Compound & Method & Calculated band-gap energy [eV] \\
\hline
rhombohedral lanthanum oxide fluoride & GW (G₀W₀@PBE) & 7.0 \\